Computed values

- amorphous In-Ga-Zn-O (In:Ga:Zn = 10:1:1), In atom (bonded to 5 O; to 6 O without the defect; 2.45 Å from the defect) at an O vacancy holding one H (charge +1; as H on metal; the missing O was bonded to 4 In; nearest metals In at 2.1 Å, In at 2.1 Å, In at 2.5 Å, In at 2.9 Å and Zn at 3.7 Å): DFT-r2SCAN (remark: such values missed their lab check, which had only other elements; a learned potential made the glass) nuclear quadrupole interaction constant C_Q(¹¹⁵In) 313 MHz, electric field gradient asymmetry parameter 0.67
- amorphous In-Ga-Zn oxide (In:Ga:Zn = 3:1:1), In atom (bonded to 4 O; to 5 O without the defect; 2.58 Å from the defect) at an O vacancy (charge +2; the missing O was bonded to 4 In; nearest metals In at 2.2 Å, In at 2.6 Å, In at 2.7 Å, In at 3.1 Å and In at 3.6 Å): HSE06 on r2SCAN geometries (remark: such values missed their lab check, which had only other elements; a learned potential made the glass) nuclear quadrupole interaction constant C_Q(¹¹⁵In) 304 MHz
- a-InZnO (In:Zn = 2:1), In atom (with a share of the trapped electrons; neighbours O at 2.14, 2.15, 2.15 and 2.21 Å; nearest metal In at 2.73 Å; 2.3 Å from the defect) at an O vacancy holding one H (charge -1; as H on metal; the missing O was bonded to 3 In; nearest metals In at 1.7 Å, In at 2.3 Å, In at 2.5 Å, In at 3.0 Å and In at 3.0 Å): DFT-r2SCAN (remark: such values missed their lab check, which had only other elements; a learned potential made the glass; the structure isn't a minimum in HSE06; it may ionize in a larger cell; metals trap two of the electrons, and in HSE06 such forms are almost never as stable as charge +1) nuclear quadrupole interaction constant C_Q(¹¹⁵In) -233 MHz, electric field gradient asymmetry parameter 0.40
- amorphous In-Ga-Zn-O (In:Ga:Zn = 3:2:1), In atom (bonded to 6 O at 2.12 to 2.25 Å), defect-free, quenched sample 4: HSE06 on r2SCAN geometries (remark: such values missed their lab check, which had only other elements; a learned potential made the glass) nuclear quadrupole interaction constant C_Q(¹¹⁵In) -142 MHz
- amorphous In-Ga-Zn oxide (In:Ga:Zn = 2:3:1), In atom (bonded to 5 O at 2.08 to 2.31 Å), defect-free, quenched sample 8: DFT-r2SCAN (remark: such values missed their lab check, which had only other elements; a learned potential made the glass) nuclear quadrupole interaction constant C_Q(¹¹⁵In) -182 MHz, electric field gradient asymmetry parameter 0.36
- a-InZnO (In:Zn = 5:1), In atom (bonded to 5 O; 1.98 Å from the defect) at an O vacancy holding one H (charge +1; as H on metal; the missing O was bonded to 3 In; nearest metals In at 1.9 Å, In at 2.0 Å, In at 2.1 Å, Zn at 3.5 Å and In at 3.5 Å): LAK on r2SCAN geometries (remark: such values missed their lab check, which had only other elements; a learned potential made the glass; the sign means little, as η is near 1) nuclear quadrupole interaction constant C_Q(¹¹⁵In) -317 MHz
- a-InZnO (In:Zn = 1:1), In atom (with a share of the trapped electrons; neighbours O at 2.08, 2.09 and 2.10 Å; nearest metal Zn at 2.60 Å; 1.22 Å from the defect) at an O vacancy (charge 0; the missing O was bonded to 1 In and 2 Zn; nearest metals In at 1.2 Å, Zn at 1.8 Å, Zn at 1.8 Å, In at 3.4 Å and Zn at 3.5 Å): DFT-r2SCAN (remark: such values missed their lab check, which had only other elements; a learned potential made the glass) nuclear quadrupole interaction constant C_Q(¹¹⁵In) 88 MHz, electric field gradient asymmetry parameter 0.45
- amorphous In-Ga-Zn-O (In:Ga:Zn = 1:1:2), In atom (bonded to 5 O; 2.82 Å from the defect) at two interstitial H from a split H2 (charge 0; as one H on metal and a hydroxyl; the metals nearest to either H are Zn at 1.6 Å, Zn at 2.5 Å, In at 2.6 Å, In at 2.6 Å and In at 2.8 Å): LAK on r2SCAN geometries (remark: such values missed their lab check, which had only other elements; a learned potential made the glass) nuclear quadrupole interaction constant C_Q(¹¹⁵In) -140 MHz
- a-InGaO (In:Ga = 1:2), In atom (bonded to 6 O; 3.82 Å from the defect) at an O vacancy (charge 0; the missing O was bonded to 1 In and 2 Ga; nearest metals In at 1.7 Å, Ga at 1.8 Å, Ga at 2.8 Å, Ga at 3.1 Å and In at 3.3 Å): HSE06 on r2SCAN geometries (remark: such values missed their lab check, which had only other elements; a learned potential made the glass; includes a lasting rearrangement of the glass) nuclear quadrupole interaction constant C_Q(¹¹⁵In) -314 MHz
- a-InZnO (In:Zn = 1:2), In atom (bonded to 5 O and 1 H; to 6 O without the defect; 2.04 Å from the defect) at an O vacancy holding one H (charge -1; as H on metal; the missing O was bonded to 3 In and 1 Zn; nearest metals In at 2.2 Å, In at 2.2 Å, Zn at 2.3 Å, In at 2.3 Å and In at 3.1 Å): DFT-r2SCAN (remark: such values missed their lab check, which had only other elements; a learned potential made the glass; it may ionize in a larger cell; metals trap two of the electrons, and in HSE06 such forms are almost never as stable as charge +1) nuclear quadrupole interaction constant C_Q(¹¹⁵In) -279 MHz, electric field gradient asymmetry parameter 0.44
- amorphous In-Zn oxide (In:Zn = 1:5), In atom (bonded to 5 O; 2.76 Å from the defect) at an O vacancy holding two H (charge +2; as one H on metal and a hydroxyl; the missing O was bonded to 4 Zn; nearest metals Zn at 1.9 Å, Zn at 2.0 Å, Zn at 2.2 Å, Zn at 2.4 Å and Zn at 2.7 Å): LAK on r2SCAN geometries (remark: such values missed their lab check, which had only other elements; a learned potential made the glass) nuclear quadrupole interaction constant C_Q(¹¹⁵In) 189 MHz
- amorphous In-Ga oxide (In:Ga = 3:1), In atom (bonded to 5 O and 1 H; to 6 O without the defect; 2.12 Å from the defect) at an O vacancy holding one H (charge +1; as H on metal; the missing O was bonded to 4 In; nearest metals In at 2.2 Å, In at 2.3 Å, In at 2.3 Å, In at 2.4 Å and In at 3.6 Å): HSE06 on r2SCAN geometries (remark: such values missed their lab check, which had only other elements; a learned potential made the glass; the sign means little, as η is near 1) nuclear quadrupole interaction constant C_Q(¹¹⁵In) -258 MHz
- amorphous In-Ga-Zn oxide (In:Ga:Zn = 2:1:2), In atom (bonded to 5 O at 2.09 to 2.23 Å), defect-free, quenched sample 6: DFT-r2SCAN (remark: such values missed their lab check, which had only other elements; a learned potential made the glass) nuclear quadrupole interaction constant C_Q(¹¹⁵In) 79 MHz, electric field gradient asymmetry parameter 0.29
- amorphous In-Ga-Zn-O (In:Ga:Zn = 2:1:3), In atom (bonded to 5 O and 1 H; to 5 O without the defect; 1.85 Å from the defect) at interstitial H (charge -1; as H on metal; nearest metals Zn at 1.6 Å, In at 1.9 Å, In at 3.1 Å, In at 3.3 Å and Zn at 3.5 Å): LAK on r2SCAN geometries (remark: such values missed their lab check, which had only other elements; a learned potential made the glass; usually not the lowest form at this charge) nuclear quadrupole interaction constant C_Q(¹¹⁵In) -191 MHz
- a-InGaO (In:Ga = 2:1), In atom (bonded to 6 O; 3.99 Å from the defect) at an O vacancy (charge 0; the missing O was bonded to 3 In and 1 Ga; nearest metals In at 2.0 Å, In at 2.1 Å, In at 2.1 Å, Ga at 2.3 Å and Ga at 4.0 Å): LAK on r2SCAN geometries (remark: such values missed their lab check, which had only other elements; a learned potential made the glass; it may ionize in a larger cell) nuclear quadrupole interaction constant C_Q(¹¹⁵In) 200 MHz
- amorphous-phase In2O3, In atom (bonded to 6 O; 3.95 Å from the defect) at an O vacancy (charge +2; the missing O was bonded to 3 In; nearest metals In at 2.1 Å, In at 2.2 Å, In at 2.5 Å, In at 3.4 Å and In at 3.8 Å): HSE06 on r2SCAN geometries (remark: such values missed their lab check, which had only other elements; a learned potential made the glass) nuclear quadrupole interaction constant C_Q(¹¹⁵In) 171 MHz